Simulation summary

MoF6(ads) → MoF5(ads) + F(ads) on Mo(110) at a NH precoverage of 10.7 nm⁻² (1.12 nm² cell) was studied in harmonic transition-state theory on optB88-vdW//rev-vdW-DF2 (remark: the same calculation in rev-vdW-DF2 missed its lab check on clean surfaces' barriers; any barrier to entering the layer is left out; DFT didn't follow the whole path; may be too fast, as any rise to the separated fragments isn't counted), where its log₁₀ of the reaction probability per gas-surface collision at 300 °C, without blocking by the layer equals 0.0.
SiH3OC(CH3)(CHC(CH3)(O))* → acac* + SiH3* on Ir(211) (acac: acetylacetonate) was studied in harmonic transition-state theory on rev-vdW-DF2 (remark: this method missed its lab check on barriers; the path may rise further; the barrier may be far too high, as the path may not begin at the reactant's lowest pose; it probably has a faster way to split; only an estimate, as no saddle converged; a reactant or product has no intact minimum; further bonds break past the saddle), where its log10 of the reaction probability per incident gas molecule at 300 °C equals 0.0.
the reaction RuCp2* → Ru(cyclo[CCHCHCHCH])(Cp)* + H* on Ru(0001) precovered with 5.0 O per nm² (1.59 nm² cell) was studied in harmonic transition-state theory on r2SCAN+rVV10//rev-vdW-DF2 (remark: the same calculation in rev-vdW-DF2 missed its lab check on clean surfaces' barriers; any barrier to entering the layer is left out; may be too fast, as any rise to the separated fragments isn't counted), where its log₁₀ of the reaction probability per gas-surface collision at 300 °C, without blocking by the layer equals 0.0.
SiCl2(ads) → SiCl(ads) + Cl(ads) on Rh(111) at a CO precoverage of 7.9 nm⁻² (1.01 nm² cell) was studied in harmonic transition-state theory on r2SCAN+rVV10//rev-vdW-DF2 (remark: the same calculation in rev-vdW-DF2 missed its lab check on clean surfaces' barriers; any barrier to entering the layer is left out; the slab's lower magnetic state isn't used), where its log₁₀ of the reaction probability per gas-surface collision at 300 °C, without blocking by the layer equals 0.0.
the reaction HF* → F* + H* on Al-terminated θ-CuAl2(001) precovered with 10.9 F per nm² (1.46 nm² cell) was studied in harmonic transition-state theory on r2SCAN+rVV10//rev-vdW-DF2 (remark: the same calculation in rev-vdW-DF2 missed its lab check on clean surfaces' barriers; the layer has a lower arrangement that the search missed; the barrier may be too high, as the path starts above the reactants' lowest state; the surface itself rearranges; counts from the reactant's rearranged layer; the top may be too high, as its layer is in a higher form than the reactant's; the search may have missed a lower arrangement of the layer; may include a further rebuilding of the surface; any barrier to entering the layer is left out; the saddle is mainly another motion than the bond's breaking), where its log₁₀ of the reaction probability per gas-surface collision at 300 °C, without blocking by the layer equals -3.0.
MoOCl4* → MoOCl3* + Cl* on Si-terminated tetragonal MoSi2(112) with 16.9 preadsorbed Si atoms/nm² (1.24 nm² cell) was studied in harmonic transition-state theory on r2SCAN+rVV10//rev-vdW-DF2 (remark: the same calculation in rev-vdW-DF2 missed its lab check on clean surfaces' barriers; the layer has a lower arrangement that the search missed; the saddle has no imaginary mode on a rigid slab; the surface itself rearranges; counts from the reactant's rearranged layer; the saddle is mainly another motion than the bond's breaking; may be too fast, as any rise to the separated fragments isn't counted), where its log10 of the reaction probability per incident gas molecule at 300 °C equals 0.0.